DFT results

At the DFT (r2SCAN) level, an O atom (neighbours In at 2.09 Å (which has 5 O), In at 2.11 Å (6 O), In at 2.27 Å (6 O), In at 2.40 Å (6 O); 2.71 Å from the defect) at interstitial H (charge -1; as H on metal; nearest metals Ga at 1.6 Å, In at 2.4 Å, In at 3.1 Å, In at 3.3 Å and Ga at 3.6 Å) in amorphous InGaO_x (In/Ga = 3/1) (remark: such values missed their lab check; a learned potential made the glass; usually not the lowest form at this charge; includes a lasting rearrangement of the glass) shows a quadrupole coupling C_Q of ¹⁷O of -2.05 MHz and a field-gradient asymmetry η of 0.58.

At the LAK on r2SCAN geometries level, an H atom (neighbours In at 1.77 Å (which has 5 O), In at 1.89 Å (5 O); nearest O at 2.64 and 2.66 Å) at interstitial H (charge -1; as H on metal; nearest metals In at 1.8 Å, In at 1.9 Å, In at 3.0 Å, In at 3.5 Å and Zn at 3.6 Å) in amorphous InZnO_x (In/Zn = 5/1) (remark: such values missed their lab check, which had only other elements; a learned potential made the glass; usually not the lowest form at this charge) shows a quadrupole coupling C_Q of ²H of 0.089 MHz and a field-gradient asymmetry η of 0.10.

According to HSE06 band edges on the r2SCAN+rVV10 line-up, a metal-ferroelectric-metal stack of (001)-oriented P4mm BaTiO₃ and Pt(001) electrodes at zero bias (17 cation planes thick, ending in TiO2, fcc Pt strained to fit the film, abrupt single-domain model, with Al in place of all the outermost cations at its top interface, polarized toward the top interface, reached by spontaneous reversal from the opposite polarity) (remark: this method missed its lab check; carriers spilled into the film in r2SCAN+rVV10, so barriers and fields reflect a pinned band edge, not the interface) has an electron barrier (interface that the polarization points away from) of 0.72 eV, an electron barrier (interface that the polarization points toward) of 0.21 eV, a hole barrier (interface that the polarization points away from) of 2.60 eV and a hole barrier (interface that the polarization points toward) of 3.11 eV.

At the DD-RSH-CAM level, Re on Zr's site in HfZrO4 in P-1 (an ordered alloy) (remark: spin-orbit coupling matters here, and is left out; less sure for a partly filled d or f shell; a charge may not be stable) shows a transition level above valence band (0/-1) of 5.52 eV, a transition level below conduction band (0/-1) of 1.01 eV, a transition level above valence band (-1/-2) of 5.67 eV and a transition level below conduction band (-1/-2) of 0.85 eV.

At the HSE06-D3(BJ)//r2SCAN+rVV10 level, the reaction O-Sn(NMe2)3* + H2O → O-Sn(NMe2)2(OH)* + HNMe2 (co-reactant's ligand exchange; following O-H* + Sn(NMe2)4 → O-Sn(NMe2)3* + HNMe2; the grafted Sn is bonded to one O and one OH of the surface) on hydroxylated β-Ga2O3(010), with 5.8 terminal OH and 5.8 bridging OH per nm² (1.37 nm² cell) (remark: not checked against measurements; the reference surface relaxed to a lower form) shows an adsorption energy before reaction (negative if bound) of -0.77 eV, a reaction energy (from the separated reactants to the separated products) of -0.20 eV, a reaction energy (from the separated reactants to the separated products, at the best site found) of -0.53 eV and a reaction energy (from the separated reactants to the adsorbed products, before desorption) of 0.00 eV.

At the DFT-PBEsol level, the Sc–vacancy pair moving on the Mg sublattice in rock-salt MgO (path: the lowest for long-range travel, charge -1) (remark: not checked against measurements) shows a migration barrier of 2.86 eV, a migration volume (positive if pressure raises the barrier) of 4.4 Å³, a slope of the migration barrier with tensile biaxial strain in the (001) plane (minimum over orientations) of -151 meV/%, a slope of the migration barrier with tensile biaxial strain in the (001) plane (maximum over orientations) of -14 meV/%, a slope of the migration barrier with tensile strain under uniaxial stress along [110] (minimum over orientations) of -186 meV/% and a slope of the migration barrier with tensile strain under uniaxial stress along [110] (maximum over orientations) of 44 meV/%.

According to transition-state theory with Eckart tunneling on PBE0-D3(BJ)//ωB97X-D3(BJ), the homogeneous gas-phase silylation step Ga(CH₃)₃ + Si₂Cl₆ → Ga(SiCl₃)(CH₃)₂ + SiCl₃CH₃ (remark: not checked against measurements) has a log10 of the rate constant in cm³ molecule⁻¹ s⁻¹ (100 °C, high-pressure limit) of -30.5, a log10 of the rate constant in cm³ molecule⁻¹ s⁻¹ (200 °C, high-pressure limit) of -27.3, a log10 of the rate constant in cm³ molecule⁻¹ s⁻¹ (300 °C, high-pressure limit) of -25.2 and a log10 of the rate constant in cm³ molecule⁻¹ s⁻¹ (400 °C, high-pressure limit) of -23.7.

At the r2SCAN+rVV10 level, the band of the bend of OH bonded to Ga and In (the 2nd highest in wavenumber of 4 such; one mode per cell) at the reacting site after the step O-H* + O-WF5* → (O)2WF4* + HF (earlier: WF6 binds at O-H and loses F as HF) on amorphous InGaZnO₄ with 6.9 OH/nm² (1.2 nm² surface cell) (remark: not checked against measurements; one small patch, and a learned potential made the glass; the product may have lower forms) shows an infrared intensity (per cell, field normal to the surface) of 2.5 km/mol.

At the RPBE//rev-vdW-DF2 level, the reaction HfCp2Cl2* + SiI3* → HfCp2Cl* + SiClI3* on Si-terminated HfSi(210) (axes b < c < a) (remark: this method puts whole depositions too far uphill; an adsorbate has partly split; a pose with a barely broken bond is lower) shows a reaction energy (each species adsorbed separately) of 1.52 eV.

According to r2SCAN ΔSCF on r2SCAN+rVV10 geometries, a surface O atom (bonded to 2 Ta; 2.0 Å below the adsorbate-free surface's top heavy atom) beside the adsorbed product of the step O-H* + O-AlMe2* → (O)2AlMe* + CH4 (earlier: AlMe3 monomer binds at O-H and loses Me as CH4) on amorphous Ta₂O₅ with 4.7 OH groups/nm² (surface coverage 0.79 nm⁻²) (remark: its lab check passed, but had no case like this; one small patch, and a learned potential made the glass; the surface is metastable, as it has a lower form; the product may have lower forms) has a core-level O 1s binding energy (from the vacuum level of the adsorbate-free surface, calibrated to one measured line) of 534.92 eV, a core-level O 1s binding-energy shift (relative to the substrate's own line) of -0.31 eV, an initial-state part of the O 1s shift (relative to the substrate's own line) of -0.41 eV and a final-state (screening) part of the O 1s shift (relative to the substrate's own line) of 0.10 eV.

According to HSE06-D3(BJ)//r2SCAN+rVV10, the ligand transfer F* + Al(CH3)3 → CH3* + AlF(CH3)2, which hands CH3 to a top Al atom (originally bonded to 3 O and 3 F; already with 1 CH3 in place of as many F) on fluorinated alpha-Al₂O₃(0001), 15.3 F/nm² (1.37 nm² supercell) (remark: not checked against measurements; a surface atom is also pulled from its site; other bonds change too; the product has a lower form) has a reaction energy (from the separated reactants to the separated products) of 2.73 eV and a desorption energy of the gaseous product of 2.42 eV.

At the PBEsol ΔSCF on r2SCAN+rVV10 geometries level, a surface Si atom (bonded to 3 Si, and to O of the adsorbate; level with the adsorbate-free surface's top heavy atom) beside reacted HCOOH (turned into CH3O2 (with H from the slab, on Si)) on Si(110) surface with each outermost Si atom capped by one H atom (surface coverage 0.80 nm⁻²) (remark: other products may be lower) shows a core-level Si 2p3/2 binding energy (from the vacuum level of the adsorbate-free surface, calibrated to one measured line) of 104.76 eV and a core-level Si 2p3/2 binding-energy shift (relative to the substrate's own line) of 0.73 eV.

At the r2SCAN on HSE06 geometries level, Ti-site Mn in anatase (TiO₂) (charge +1, spin 2, about Cs symmetry, nucleus: O with 1 Mn at 1.94 Å and 2 Ti at 2.10 to 2.32 Å, 1.94 Å from the atom with the most spin) (remark: a lower, rearranged state exists; a state with opposed spins is lower; the ground state is unsure; in a test radical the isotropic part was over 25% off the all-electron value) shows an isotropic ¹⁷O hyperfine coupling a of -25.7 MHz and an axial ¹⁷O hyperfine coupling b (A∥ = a + 2b) of -29.5 MHz.

At the HSE06 on r2SCAN geometries level, an O atom (bonded to 3 Zn; 3.31 Å from the defect) at an O vacancy with one H 3.6 Å away (charge -1; as H on metal; the missing O was bonded to 1 In, 2 Ga and 1 Zn; the metals nearest to the vacant site are Ga at 1.3 Å, In at 1.7 Å, Zn at 2.7 Å, Ga at 3.1 Å and Zn at 3.3 Å) in a-InGaZnO (In:Ga:Zn = 2:1:3) (remark: such values missed their lab check; a learned potential made the glass; metals trap two of the electrons, and in HSE06 such forms are almost never as stable as charge +1; the sign means little, as η is near 1) shows a quadrupole coupling C_Q of ¹⁷O of 2.28 MHz.

According to harmonic transition-state theory on RPBE//rev-vdW-DF2, Si₂H₆(ads) → SiH₃SiH₂(ads) + H(ads) on Me-amd-precovered (2.4 nm⁻²) Ru(101̄5) (1.69 nm² cell, Me-amd: N,N'-dimethylacetamidinate) (remark: any barrier to entering the layer is left out) has a log10 of the reaction probability per collision from the gas (300 °C, if the layer doesn't block it) of 0.0.

At the one-shot HSE06 on r2SCAN+rVV10 orbitals and geometries level, a Pca2_1 ZrO₂ (111) slab in vacuum (10 cation layers) (polar direction c, 46 Å² surface cell with 1 F⁻ attached to the positive face and 1 O exchanged for F on the negative face) (remark: not checked against measurements; the bare film is only metastable) shows an energy change from the bare film (per pair of charges put on the faces, taking up HF and giving off H2O, negative if favorable) of -3.635 eV and a change in ionisation energy from the bare film (from the bulk band edge, mean of both faces) of -0.15 eV.